DFT results

Compound & Symmetry & System & Method & Result \\
\hline
tetragonal Hf4NbN4 (hafnium niobium nitride) & I4/m & - & MACE-MPA-0 (machine-learned potential) & volume per atom 13 A^3/atom \\
cubic Rh-Co compound RhCo7 & Fm-3m & - & PBEsol+DMFT & largest paramagnetic-state d-shell local moment at long times 0.754 μB; largest instantaneous d-shell moment m_inst 1.615 μB; quasiparticle mass renormalisation 2.077 \\
orthorhombic Mg-Sn compound Mg4Sn3 & Immm & at 0.5 GPa & HSE06 & DOS within ~0.2 eV of E_F 0.317 states/eV per atom \\
Hf3Pd4Si4 & Immm & - & r²SCAN & volume per atom 16 A^3/atom \\